Calculated properties

| Formula | Space group | System | Theory | Remark | Result |
|---|---|---|---|---|---|
| Ga₅AlN₃Sb₃ | Pm | - | revPBE | - | density of states within about 0.4 eV of the Fermi level 0.132 states/eV per atom |
| ordered MoS₀.₂₅Se₁.₂₅Te₀.₅ | Pm | - | LDA | doubtful | mean electron effective mass 0.55 electron masses |
| tin sulfide (SnS) | Pnma | +2% uniaxial strain along [001], other dimensions held | GGA-PBEsol | without LO-TO splitting | highest zone-center phonon frequency 275 cm⁻¹ |
| titanium niobium carbide (Ti₃NbC₄) | P4̄3m | - | r²SCAN | - | density of states within about 0.2 eV of the Fermi level 0.389 states/eV per atom |